Simulation summary

α-quartz SiO$_{2}$, Fe interstitial (Fe$_\text{i}$), charge +2, spin 2, about C1 symmetry, nucleus: Fe with 5 O at 2.00 to 2.31 Å, part of the defect and with the most spin | r²SCAN on HSE06 geometries | ∫(ρ↑ − ρ↓) dV over the atom's Voronoi cell: 3.689 electrons
beta-Si$_{3}$N$_{4}$, Si antisite on the N site (Si$_\text{N}$), charge +2, spin 1/2, on the N site with 3 Si at a mean 1.73 Å, about C1 symmetry, nucleus: Si with 3 N at 1.70 to 1.72 Å and 1 Si at 2.22 Å, 2.22 Å from the atom with the most spin | DD-PBE0 on HSE06 geometries | ∫(ρ↑ − ρ↓) dV over the atom's Voronoi cell: 0.033 electrons
4H-SiC, vacancy–O complex (V$_\text{Si}$–O$_\text{C}$), 4H polytype, charge 0, spin 1, on the hexagonal site of C and the quasi-cubic site of Si, about Cs symmetry, nucleus: Si with 4 C at 1.84 to 1.90 Å, 1.84 Å from the atom with the most spin, mean of 2 alike | r²SCAN on HSE06 geometries | ∫(ρ↑ − ρ↓) dV over the atom's Voronoi cell: 0.013 electrons
anatase TiO$_{2}$ in I4$_{1}$/amd, no. 141, Fe substitutional on Ti (Fe$_\text{Ti}$), charge 0, spin 2, about D2d symmetry, nucleus: Fe with 6 O at 1.83 to 1.98 Å, part of the defect and with the most spin | r²SCAN on HSE06 geometries | ∫(ρ↑ − ρ↓) dV over the atom's Voronoi cell: 3.394 electrons